Calculations on C13H10CdCl2N6 (space group P-1, No. 2) with r2SCAN+rVV10 yield a valence-band separation E_v1 − E_v2 of 0.00 eV. With r2SCAN, we obtain for Ce1 F2 O1 (space group P4/mmm, No. 123) a valence-band separation E_v1 − E_v2 of 0.95 eV. Calculations on C18H20N2Se2 (space group P-1, No. 2) with r2SCAN+rVV10 yield a valence-band separation E_v1 − E_v2 of 0.01 eV. Calculations on the cesium scandium chloride CsScCl4 (space group Pbcn, No. 60) with r2SCAN+rVV10 yield a valence-band separation E_v1 − E_v2 of 0.00 eV. With r2SCAN, we obtain for the zinc indium fluoride ZnInF5 (space group C2/c, No. 15) a valence-band separation E_v1 − E_v2 of 0.05 eV. Calculations on C5H6ClN3O (space group Pnma) with r2SCAN+rVV10 yield a valence-band separation E_v1 − E_v2 of 0.00 eV. With r2SCAN+rVV10, we obtain for (C6H6O2)(C10H2N4) (space group P-1, No. 2) a valence-band separation E_v1 − E_v2 of 1.38 eV. Calculations on SrS3 (space group Aea2) with r2SCAN+rVV10 yield a valence-band separation E_v1 − E_v2 of 0.97 eV. Calculations on As1 Ba2 F7 (space group C2/c, No. 15) with r2SCAN yield a valence-band separation E_v1 − E_v2 of 0.00 eV. With r2SCAN+rVV10, we obtain for the thallium magnesium aluminum chloride TlMgAlCl6 (space group P312, No. 149) a valence-band separation E_v1 − E_v2 of 0.61 eV. Calculations on the sodium lithium cadmium chloride NaLiCd2Cl6 (space group R3, No. 146) with r2SCAN yield a valence-band separation E_v1 − E_v2 of 0.00 eV. With r2SCAN+rVV10, we obtain for the yttrium silver tin telluride YAgSnTe3 (space group Cmcm, No. 63) a valence-band separation E_v1 − E_v2 of 0.08 eV.